{"formula": "Co3CuNi2", "sg": "P3m1, #156", "xc": "N12", "density of states within about 0.2 eV of the Fermi energy [states/eV per atom]": 1.052, "spin polarisation near the Fermi level [%]": -70.20, "maximum site-projected spin moment [Bohr magnetons]": 1.574}
{"formula": "Al2Ru3Ti2W", "sg": "P4mm, #99", "xc": "HSE", "density of states within about 0.2 eV of the Fermi energy [states/eV per atom]": 0.338, "G_VRH [GPa]": 112.4, "aggregate Young's modulus Y (VRH) [GPa]": 288.9, "C11 [GPa]": 414.0, "C12 [GPa]": 128.7, "C13 [GPa]": 146.9}